Computed values

With r2SCAN, we obtain for the neutral F vacancy (site 3 of 3) in Ba1 Co1 Cu1 F6 (C2, No. 5) (supercell size: 27 atoms) a mean radial shift ⟨Δr⟩ of the defect's first neighbours (negative if inward) of 0.002 Å and a maximum displacement of a host atom from its unrelaxed position of 0.518 Å.

Calculations on a neutral Co-on-Ir antisite in W6IrCo (Pm-3) (32-atom cell) with r2SCAN yield a mean radial shift ⟨Δr⟩ of the defect's first neighbours (negative if inward) of -0.037 Å and a maximum displacement of a host atom from its unrelaxed position of 0.039 Å.

With r2SCAN, we obtain for the neutral O vacancy in N2 O6 Zn1 (Pa$\bar{3}$, No. 205) (supercell size: 36 atoms) a mean radial shift ⟨Δr⟩ of the defect's first neighbours (negative if inward) of -0.128 Å and a maximum displacement of a host atom from its unrelaxed position of 0.241 Å.

Calculations on a neutral Ge-on-Au antisite in CaAuAl4Ge2 (R-3m) (32-atom cell) with r2SCAN yield a mean radial shift ⟨Δr⟩ of the defect's first neighbours (negative if inward) of 0.083 Å and a maximum displacement of a host atom from its unrelaxed position of 0.096 Å.

Calculations on the neutral O vacancy (5-fold site) in Cd6 O8 Sn1 (Fm$\bar{3}$m, No. 225) (supercell size: 30 atoms) with r2SCAN yield a mean radial shift ⟨Δr⟩ of the defect's first neighbours (negative if inward) of -0.004 Å and a maximum displacement of a host atom from its unrelaxed position of 0.072 Å.

Calculations on the neutral Li vacancy in Ba1 Li1 Sb1 (P6$_{3}$/mmc, No. 194) (supercell size: 24 atoms) with PBEsol yield a mean radial shift ⟨Δr⟩ of the defect's first neighbours (negative if inward) of 0.082 Å and a maximum displacement of a host atom from its unrelaxed position of 0.095 Å.

Calculations on the neutral Pd vacancy in Au7 Pd1 (Fm$\bar{3}$m, No. 225) (supercell size: 32 atoms) with r2SCAN yield a mean radial shift ⟨Δr⟩ of the defect's first neighbours (negative if inward) of -0.031 Å and a maximum displacement of a host atom from its unrelaxed position of 0.031 Å.

Calculations on the neutral O vacancy (site 1 of 3) in K1 O8 S2 V1 (C2/m, No. 12) (supercell size: 36 atoms) with r2SCAN yield a mean radial shift ⟨Δr⟩ of the defect's first neighbours (negative if inward) of -0.236 Å and a maximum displacement of a host atom from its unrelaxed position of 0.256 Å.

With r2SCAN, we obtain for the neutral Rh vacancy (site 3 of 3) in Ni1 Rh5 Ta2 (Pbam, No. 55) (supercell size: 32 atoms) a mean radial shift ⟨Δr⟩ of the defect's first neighbours (negative if inward) of -0.043 Å and a maximum displacement of a host atom from its unrelaxed position of 0.086 Å.

Calculations on a neutral Sc vacancy in ScRh4Ga3 (R-3m) (32-atom cell) with r2SCAN yield a mean radial shift ⟨Δr⟩ of the defect's first neighbours (negative if inward) of -0.049 Å and a maximum displacement of a host atom from its unrelaxed position of 0.070 Å.

With r2SCAN, we obtain for the neutral P vacancy in As3 Mo4 P1 (Pm, No. 6) (supercell size: 32 atoms) a mean radial shift ⟨Δr⟩ of the defect's first neighbours (negative if inward) of -0.036 Å and a maximum displacement of a host atom from its unrelaxed position of 0.191 Å.

With r2SCAN, we obtain for a neutral Pt vacancy (site 4 of 4) in Pt8PdAl2 (P-1) (33-atom cell) a mean radial shift ⟨Δr⟩ of the defect's first neighbours (negative if inward) of -0.045 Å and a maximum displacement of a host atom from its unrelaxed position of 0.104 Å.